Crystal & Symmetry & System & Theory & Remark & Result \\
\hline
tetragonal SrTiO3 & I4/mcm & Mn on Ti's site, net spin 4 μB at charge -1 and 5 μB at charge -2 & HISS + one-dimensional multiphonon theory with HSE06 coupling & the carrier changes its orbital on the way; depends on the cell's size; may include a distortion of the host itself; from an extrapolated curve; other routes probably dominate; such values missed their lab check badly, and real capture can be far faster & σ_p(T = 300 K) for direct multiphonon capture of a hole at a defect of charge -2 2.7e-20 cm² \\
aqueous cleavage of the Si-O bond of Si(OH)3-OC2H5 (a cluster model of deposited SiO2) by HF & - & 3 added explicit waters, c(etchant) = 1 mol/L, along the associative path & ωB97M-V/C-PCM//B3LYP-D4 & this method missed its lab check; the change with temperature is unreliable & log10 of the Eyring rate constant per bond (s⁻¹) at 80 °C and 1 M etchant 0.6 \\
4H-SiC & P63mc & interstitial H next to interstitial O, net spin 1 μB at charge 0 and 0 μB at charge -1, in a metastable form at charge -1 & r2SCAN & one charge is never the lowest (negative U); one charge would lose its carrier to a band; such values missed their lab check & Franck–Condon relaxation energy in charge state 0 after a vertical transition from charge state -1 0.66 eV; Huang–Rhys factor for lattice relaxation after the charge-state change -1 → 0, evaluated in charge state 0 17; effective phonon frequency ħΩ for charge state 0 in the 0/-1 configuration coordinate diagram 35 meV; effective phonon frequency ħΩ for charge state -1 in the 0/-1 configuration coordinate diagram 36 meV; emission bandwidth at 0 K for hole capture by a center of charge -1 0.42 eV \\
amorphous oxide with a metal composition of In:Ga:Zn = 1:1:2 & - & O atom (bonded to 2 In, 1 Ga and 1 Zn; 2.40 Å from the defect) at an O vacancy holding two H (charge +2; as one H on metal and a hydroxyl; the missing O was bonded to 1 In, 1 Ga and 2 Zn; nearest metals Zn at 2.0 Å, Zn at 2.0 Å, In at 2.2 Å, Ga at 2.4 Å and Zn at 3.4 Å) & LAK on r²SCAN geometries & such values missed their lab check; a learned potential made the glass & ¹⁷O QCC (C_Q) 3.98 MHz \\
MoO2I2(ads) on H-precovered Mo(321) with an H areal density of 10.8 × 10^14 cm⁻² & - & A = 1.11 nm² & optB88-vdW//rev-vdW-DF2 & the same calculation in rev-vdW-DF2 missed its lab check on clean surfaces; the layer rearranges into a higher form than its reference, and a lower one may exist; it may split as it lands & adsorption energy, with more negative values meaning stronger binding -5.03 eV; ΔE_ads relative to the clean surface (positive = weaker adsorption) 1.86 eV \\
a-In-Ga-O (cation ratio In:Ga = 1:5) & - & O atom (bonded to 3 Ga; 2.91 Å from the defect) at an O vacancy holding one H (charge +1; as H on metal; the missing O was bonded to 1 In and 2 Ga; nearest metals Ga at 1.6 Å, Ga at 2.0 Å, In at 2.5 Å, Ga at 3.3 Å and Ga at 3.6 Å) & HSE06 on r²SCAN geometries & such values missed their lab check; a learned potential made the glass; the sign means little, as η is near 1 & ¹⁷O QCC (C_Q) -4.70 MHz \\
ZrO2:La,W (12.5 and 6.25 cat%, respectively) in the monoclinic P21/c phase & - & stress-free, Zr26La4W2O64 SQS supercell, one configuration & r2SCAN & the monoclinic phase is strongly distorted & ⟨ε^S⟩, static relative permittivity 29.0; lowest principal static dielectric constant at constant strain 19.8; intermediate principal static dielectric constant at constant strain 31.2; maximum principal static dielectric constant, strain-clamped 36.0 \\
diffusion of the pair of substitutional P and a vacancy on Al sites along the Σ3 (112)[1-10] symmetric tilt grain boundary in L12 Al3Sc & - & - & PBEsol & not checked against measurements & migration barrier E_m, [1-10] direction 1.40 eV; migration barrier E_m, [11-1] direction 1.67 eV; lowest activation energy for migration along the boundary minus that in the bulk 0.26 eV; migration barrier in the easiest direction minus the bulk's, plus the segregation energy -1.16 eV \\
Ge(111) with every top Ge atom bearing a single H & - & etch step I(g) → I (on its neighbour Ge), with the surface's Ge-Ge (the named bond) parted, which frees GeI3 (the first reaction of I• near the Ge-Ge back bond of (*Ge)GeI3), cell area 1.25 nm² & rev-vdW-DF2//r²SCAN+rVV10 & not checked against measurements; without the halogen atom's spin-orbit coupling & E_ads of the reactant prior to reaction (more negative = stronger binding) -0.64 eV; reaction energy ΔE_r from the isolated reactants to the product -1.28 eV \\
ZrB2 & P6/mmm & tin diffusing by the vacancy mechanism, substituting for Zr, as a complex with a vacant Zr site & optB86b-vdW on r²SCAN geometries & not checked against measurements; may not be converged with the cell's size & solute–vacancy binding enthalpy at 0 K (positive when the pair is bound) 0.51 eV \\
a single Mg adatom on bare TiC(100) & - & unreacted with the surface & PBEsol & the same calculation in r2SCAN+rVV10 missed its lab check & adatom binding energy E_b, free-atom reference (positive = bound) 0.98 eV \\
Co2Si & Pnma & randomly placed Co atoms on Si sites, 3.1 per 100 lattice sites, or 9% of the Si sites, begun with parallel moments & PBEsol & any ferromagnetism of this host is weak, and may not be real & average local moment magnitude 0.36 μ_B; maximum magnitude of the on-site magnetic moment 1.73 μ_B \\
amorphous SiO2 with 4.1 OH/nm² & - & reaction O-H* + O-ZnCl* → (O)2Zn* + HCl (later ligand exchange; following O-H* + ZnCl2 → O-ZnCl* + HCl; the grafted Zn is bonded to one O and one OH of the surface), surface supercell of 1.45 nm² & HSE06-D3(BJ)//r²SCAN+rVV10 & r2SCAN+rVV10 missed its lab check on barriers; a lower path may exist; may be largely strain; one patch of a glass that a learned potential made; the saddle may be that of another motion & forward activation energy 1.67 eV; E_b,rev referenced to the adsorbed products 0.18 eV; overall energy barrier including desorption (largest rise from any state to a later one) 2.02 eV \\
AlP (F-43m) with C on 3.12% of the P sites (7.6×10²⁰ cm⁻³) & - & periodic array of neutral dopants, at the undoped r2SCAN lattice, no spin-orbit coupling & LAK on r²SCAN geometries & not checked against measurements & hole–dopant coupling strength (RMS matrix element × cell volume, Δk = 0.57 Å⁻¹, 0.15 eV from the VBM) 34 eV Å³ \\
bare Co(0001) & - & surface Co atom (bonded to 9 Co, and to O of the adsorbate; 0.1 Å above the adsorbate-free surface's top heavy atom; one of 2 alike) beside intact adsorbed tBuCOOH, coverage 1.19 per nm² & r²SCAN ΔSCF on r²SCAN+rVV10 geometries & its lab check passed, but had no case like this; its calibration, in a metal, may not carry over; about the mean of a spin-split line & Co 2p3/2 binding energy (referenced to the Fermi level, calibrated to one measured line) 778.25 eV \\
(0001) surface of β-Si3N4 bearing 6.0 NH2 and 6.0 NH per square nanometer & - & band of the N-C stretch of CH2 bonded to C and N (mixed with the C-C stretch of CH3 bonded to C; rock of CH3 bonded to C; the lower in wavenumber of 2 such; one mode per cell) at the reacting site after the step N-H* + Hf(NEtMe)4 → N-Hf(NEtMe)3* + HNEtMe, simulation cell of 1.5 nm² & r²SCAN+rVV10 & not checked against measurements; the product may have lower forms & absolute IR intensity A per cell (E-field perpendicular to the surface) 0.4 km/mol \\
B4 ZnO & - & sulfur dopant on an oxygen site paired with a zinc vacancy, charge -1, spin 1/2, about Cs symmetry, nucleus: O with 4 Zn at 1.96 to 1.99 Å, 3.59 Å from the atom with the most spin, mean of 2 alike & r²SCAN on HSE06 geometries & this charge is never the stable one; in a test radical the isotropic part was over 25% off the all-electron value & a_iso(¹⁷O) -4.69 MHz; electron–nuclear dipolar coupling constant T for ¹⁷O (A∥ = A_iso + 2T) -4.28 MHz \\
solid Cr(C6H9)(C5H5)(CO)2 (C6H9 has SMILES C1=CCCC[CH-]1) & - & crystal of discrete molecules packed in P21/c, 4 f.u. in the primitive cell & rev-vdW-DF2 & this method missed its lab check on differences between like compounds; probably too high, as the crystal has no thermal expansion or disorder & sublimation entropy ΔS_sub at 298 K and 1 bar 209 J/(mol K) \\
monoclinic ZrO2 & - & fluorine dopant on an oxygen site paired with a titanium dopant on a zirconium site, charge -1, spin 1, on the O site with 3 Zr at a mean 2.09 Å, about C1 symmetry, nucleus: O with 3 Zr at 2.12 to 2.20 Å and 1 Ti at 2.29 Å, 2.29 Å from the atom with the most spin & HSE06 & - & ¹⁷O HFC principal value A_ii (lowest in magnitude) 0.96 MHz; ¹⁷O principal hyperfine coupling constant (middle by magnitude) 1.83 MHz; largest-magnitude principal value of the ¹⁷O hyperfine tensor 2.89 MHz; A_iso^core(¹⁷O) -0.07 MHz \\
2H-WS2:Cl (P63/mmc, 6.25% S-site substitution, [Cl] = 2.3×10²¹ cm⁻³) & - & bulk, supercell with neutral dopants, fixed undoped r2SCAN+rVV10 lattice, Wyckoff site symmetry 3m, spin-orbit coupling omitted & HSE06 on r²SCAN+rVV10 geometries & not checked against measurements; another form is close in energy, and other methods may prefer it; one dopant per cell can't show mixed charge states & number of conduction electrons per impurity atom 1 \\
a-In-Zn-O (cation ratio In:Zn = 1:5) & - & In atom (bonded to 5 O; 2.05 Å from the defect) at an O vacancy (charge +2; the missing O was bonded to 1 In and 2 Zn; nearest metals In at 2.1 Å, Zn at 2.3 Å, Zn at 2.4 Å, Zn at 3.1 Å and Zn at 3.1 Å) & LAK on r²SCAN geometries & such values missed their lab check, which had only other elements; a learned potential made the glass & ¹¹⁵In NQCC (C_Q) 234 MHz \\
a single Ni adatom on Nb(100) & - & - & r²SCAN+rVV10 & - & nearest-neighbor Nb distance at the lowest-energy site 2.56 angstrom; adsorption height at the most stable site, measured from the clean surface's topmost atom 1.37 angstrom; Bader charge in the ground-state adsorption site -0.88 e; magnitude of the Hirshfeld atomic spin population N↑ − N↓ of the adatom at the minimum-energy site 0.00 μ_B \\
titanium-doped 4H-SiC (P6_3mc) with [Ti_C] = 7.6×10²⁰ cm⁻³ (1.56% of that sublattice) & - & ordered array of neutral impurities on quasi-cubic (k) sites, 4 nearest-neighbor Si, pure host's r2SCAN lattice, local symmetry C_1h, spin-orbit coupling neglected & TASK on r²SCAN geometries & not checked against measurements & shift of the valence band maximum on doping, referenced to the host atomic cores -0.086 eV; Bloch character retained by the valence band edge 87 %; projection of the VBM state onto Ti 1.3 %; shift of the conduction band minimum on doping, referenced to the host atomic cores 0.066 eV; unfolded weight at the conduction band edge E_c 71 %; Ti character of the CBM 17 % \\
amorphous In-Ga-Zn oxide (In:Ga:Zn = 1:2:1) & - & O atom (bonded to 1 In, 2 Ga and 1 Zn at 1.88 to 2.30 Å), defect-free, quenched sample 6 & HSE06 on r²SCAN geometries & such values missed their lab check; a learned potential made the glass & ¹⁷O QCC (C_Q) -3.16 MHz \\
the reaction HCOOH* → COOH* + H* on Ru(0001) precovered with 1.3 hfac per nm² & - & 1.59 nm² cell, hfac: hexafluoroacetylacetonate & harmonic transition-state theory on r²SCAN+rVV10//rev-vdW-DF2 & the same calculation in rev-vdW-DF2 missed its lab check on clean surfaces' barriers; an adsorbed state may be short-lived & log10 of the forward rate constant in s⁻¹ at 200 °C 11.2; log10 of the forward rate constant in s⁻¹ at 300 °C 11.5; log10 of the forward rate constant in s⁻¹ at 400 °C 11.6 \\
zincblende BAs & - & germanium dopant on a boron site, spin magnetic moments of 0 and 1 μB in charge states +1 and 0, respectively & r2SCAN & one charge would lose its carrier to a band; such values missed their lab check & Franck–Condon relaxation energy in charge state +1 after a vertical transition from charge state 0 0.02 eV; Huang–Rhys factor for lattice relaxation after the charge-state change 0 → +1, evaluated in charge state +1 0.50; effective phonon frequency ħΩ for charge state +1 in the +1/0 configuration coordinate diagram 36 meV; Franck–Condon relaxation energy in charge state 0 after a vertical transition from charge state +1 0.02 eV; Huang–Rhys factor for lattice relaxation after the charge-state change +1 → 0, evaluated in charge state 0 0.48; effective phonon frequency ħΩ for charge state 0 in the +1/0 configuration coordinate diagram 33 meV \\
amorphous oxide with a metal composition of In:Ga:Zn = 2:1:2 & - & Zn atom (bonded to 4 O; to 5 O without the defect; 3.47 Å from the defect) at interstitial H (charge -1; as H on metal; nearest metals Ga at 1.6 Å, Ga at 1.9 Å, Zn at 3.1 Å, In at 3.1 Å and Ga at 3.4 Å) & r2SCAN & not checked against measurements; a learned potential made the glass; usually not the lowest form at this charge; includes a lasting rearrangement of the glass; without the cell's charged background, about 0.2 eV higher per unit of positive charge; with the core hole its sign may differ & initial-state Zn 1s core-level binding energy shift relative to the Zn average in the defect-free film -0.53 eV; Zn 1s binding energy shift in the initial-state approximation, relative to the same atom without the defect 0.01 eV \\
O vacancy in the vicinity of the a-SiO2/a-La2O3 interface & - & 5.9 Å into the amorphous SiO2 from interface 1, total charge +1, reaction: Si-H-Si → Si-Si + H on a nearby anion & r²SCAN + transition-state theory with a kT/h prefactor & one path at one site in one model; the products have a lower arrangement; not checked against measurements & base-10 logarithm of the reverse rate constant (s⁻¹) including zero-point energy at 125 °C 0.2; base-10 logarithm of the reverse rate constant (s⁻¹) including zero-point energy at 400 °C 5.6 \\
the reaction Mo(NH3)P(PF3)* → Mo(NH3)(PF3)* + P* on Mo/N-terminated β-Mo2N(001) & - & - & rev-vdW-DF2 & - & d(Mo–P) at the transition state for the bond being cleaved 3.13 angstrom; abs(ν_imag) at the TS, rigid slab 21 cm-1; net Bader charge on the adsorbate in the activated complex -0.74 e; zero-point energy correction to the forward activation energy -0.01 eV \\
CH3 adsorbed on Co/Si-terminated CoSi(100) precovered with 20.5 Co per nm² & - & 1.17 nm² cell & rev-vdW-DF2 & this method missed its lab check on clean surfaces & adsorption energy, with more negative values meaning stronger binding -2.34 eV; ΔE_ads relative to the clean surface (positive = weaker adsorption) -0.04 eV \\
interstitial Rh in amorphous MgAl2O4 & - & defect charge 0, energetically preferred site of each cell, arithmetic mean over cells & r2SCAN & a learned potential made the glass & Bader charge of Rh -0.23 e; total magnetic moment 1 μ_B \\
amorphous oxide with a metal composition of In:Ga:Zn = 1:3:6 & - & In atom (bonded to 6 O; 3.45 Å from the defect) at an O vacancy (charge +2; the missing O was bonded to 1 Ga and 3 Zn; nearest metals Zn at 2.0 Å, Zn at 2.0 Å, Ga at 2.2 Å, Zn at 2.8 Å and Ga at 3.0 Å) & LAK on r²SCAN geometries & such values missed their lab check, which had only other elements; a learned potential made the glass; includes a lasting rearrangement of the glass & ¹¹⁵In NQCC (C_Q) 233 MHz \\